Computed values

RPBE//rev-vdW-DF2 gives MoCl5 adsorbed on Mo(110) precovered with 10.7 O per nm² (1.12 nm² cell) (remark: the same calculation in rev-vdW-DF2 missed its lab check on clean surfaces; the layer rearranges into a higher form than its reference, and a lower one may exist; it may split as it lands; an adsorbed state may be short-lived; the layer has a lower arrangement that the search missed) a change in adsorption energy relative to the clean surface (positive = weaker binding) of 3.75 eV.

r²SCAN+rVV10//rev-vdW-DF2 gives H2 adsorbed on O-precovered Ru(0001) with 11.8 O atoms per nm² (slab cell with a surface area of 1.02 nm²) (remark: the same calculation in rev-vdW-DF2 missed its lab check on clean surfaces; a stray imaginary mode, so a lower structure may lie near; it may split as it lands; it binds differently on the clean surface) a change in adsorption energy relative to the clean surface (positive = weaker binding) of 0.61 eV.

r²SCAN+rVV10//rev-vdW-DF2 gives further H atom added to Rh(111) with an existing H coverage of 12.7 atoms nm⁻² (slab cell with a surface area of 1.57 nm²) (remark: the same calculation in rev-vdW-DF2 missed its lab check on clean surfaces; the slab's lower magnetic state isn't used; the clean surface's cell may differ in width) a change in adsorption energy relative to the clean surface (positive = weaker binding) of 0.05 eV.